{"formula": "Ga2ZnCuRh4", "sg": "#123", "case": "P4/mmm ordering, 67% unlike pairs", "xc": "vdW-DF-C09", "DOS within ~0.4 eV of E_F [states/eV per atom]": 0.698}
{"formula": "Pt3Fe4Mn", "sg": "#6", "case": "(001) biaxial strain, ε = -1%", "xc": "GGA-PBEsol", "DOS within ~0.4 eV of E_F [states/eV per atom]": 0.976, "largest on-site spin moment [μ_B]": 2.803, "total energy per atom referenced to zero strain [meV/atom]": 3.141, "average in-plane normal stress (+ tensile, − compressive) [GPa]": -4.081}
{"formula": "CoPtFeMn", "sg": "#44", "case": "-1.2% axial strain in the [100] direction", "xc": "BEEF-vdW", "DOS within ~0.4 eV of E_F [states/eV per atom]": 1.259, "largest on-site spin moment [μ_B]": 2.711}
{"formula": "MnGa4CuSe8", "sg": "#160", "case": "+4.5% equibiaxial strain in (0001), other strain components zero", "xc": "GGA-PBEsol", "DOS within ~0.4 eV of E_F [states/eV per atom]": 0.268, "spin polarization near the Fermi level [%]": 13.77, "largest on-site spin moment [μ_B]": 3.615, "total energy per atom referenced to zero strain [meV/atom]": 39.10, "average in-plane normal stress (+ tensile, − compressive) [GPa]": 6.038}
{"formula": "OsSb6O12", "sg": "#148", "xc": "rev-vdW-DF2", "DOS within ~0.4 eV of E_F [states/eV per atom]": 0.318}
{"formula": "Sc3TiPd12", "sg": "P-3m1", "xc": "HSE06", "DOS within ~0.4 eV of E_F [states/eV per atom]": 0.391}
{"formula": "TaLu6O12", "sg": "#148", "xc": "GGA-PBEsol", "DOS within ~0.4 eV of E_F [states/eV per atom]": 0.486}
{"formula": "Ti2ZrMoS8", "sg": "P2/m", "case": "-2.25% uniaxial strain along [100]", "xc": "rVV10", "DOS within ~0.4 eV of E_F [states/eV per atom]": 0.420, "spin polarization near the Fermi level [%]": 4.52, "largest on-site spin moment [μ_B]": 0.411, "total energy per atom referenced to zero strain [meV/atom]": 4.007, "tension-positive uniaxial stress [GPa]": -2.829}
{"formula": "Al3Ni2Ru4Ti3", "sg": "#164", "case": "P-3m1 ordering, 67% unlike pairs", "xc": "WC", "DOS within ~0.4 eV of E_F [states/eV per atom]": 0.488}
{"formula": "VMo3S8", "sg": "#25", "xc": "MS-PBEl", "DOS within ~0.4 eV of E_F [states/eV per atom]": 0.277}
{"formula": "C3Te2", "sg": "#64", "case": "at 4 gigapascals", "xc": "rev-vdW-DF2", "DOS within ~0.4 eV of E_F [states/eV per atom]": 0.420}
{"formula": "Ag3Sr2BaO6", "sg": "#12", "xc": "HISS+SOC", "DOS within ~0.4 eV of E_F [states/eV per atom]": 0.120}
{"formula": "Zr4S6SeTe", "sg": "#156", "xc": "vdW-DF-cx", "DOS within ~0.4 eV of E_F [states/eV per atom]": 0.243}
{"formula": "Sc2Fe17", "sg": "R-3m", "xc": "GGA-PBEsol", "DOS within ~0.4 eV of E_F [states/eV per atom]": 1.260, "spin polarization near the Fermi level [%]": 5.93, "largest on-site spin moment [μ_B]": 2.363}
{"formula": "BiGa4Nb4Sb3", "sg": "#107", "xc": "r²SCAN", "DOS within ~0.4 eV of E_F [states/eV per atom]": 0.461}
{"formula": "Ti5SSe8Te", "sg": "#156", "xc": "r2SCAN+D3(BJ)", "DOS within ~0.4 eV of E_F [states/eV per atom]": 0.330}
{"formula": "Cr2B (dichromium boride)", "sg": "#70", "case": "+3% axial strain in the [100] direction", "xc": "GGA-PBEsol", "remark": "doubtful: the average over energy may be far from the value at the Fermi level itself, and can even change the other way", "DOS within ~0.4 eV of E_F [states/eV per atom]": 0.823}
{"formula": "Pt4Ca4Si3Ge", "sg": "#146", "xc": "LDA", "DOS within ~0.4 eV of E_F [states/eV per atom]": 0.291}
{"formula": "Ga2Rh4CrCd", "sg": "#123", "xc": "HSE06", "remark": "doubtful: the average over energy may be far from the value at the Fermi level itself, and can even change the other way", "DOS within ~0.4 eV of E_F [states/eV per atom]": 0.252}
{"formula": "CrNb3C2N2", "sg": "#156", "case": "ferromagnetic", "xc": "GGA-PBEsol", "DOS within ~0.4 eV of E_F [states/eV per atom]": 0.510, "spin polarization near the Fermi level [%]": 13.42, "largest on-site spin moment [μ_B]": 1.553}
{"formula": "Ag2Mn2AsS6", "sg": "#12", "case": "C2/m ordering, 67% unlike pairs", "xc": "WC", "remark": "not the ground state", "DOS within ~0.4 eV of E_F [states/eV per atom]": 0.541, "spin polarization near the Fermi level [%]": -54.30, "largest on-site spin moment [μ_B]": 1.829}
{"formula": "Ta4MoRuC2N4", "sg": "Cm", "case": "+1.5% biaxial strain in the (001) plane, other dimensions held", "xc": "HSE06", "DOS within ~0.4 eV of E_F [states/eV per atom]": 0.254}
{"formula": "MnCo4Te6", "sg": "R-3", "xc": "LDA", "remark": "not the ground state", "DOS within ~0.4 eV of E_F [states/eV per atom]": 0.828, "spin polarization near the Fermi level [%]": -9.07, "largest on-site spin moment [μ_B]": 3.172}
{"formula": "Ir12Co2Ni", "sg": "I4/m", "xc": "GGA-PBEsol", "DOS within ~0.4 eV of E_F [states/eV per atom]": 1.129, "spin polarization near the Fermi level [%]": -1.85, "largest on-site spin moment [μ_B]": 1.155}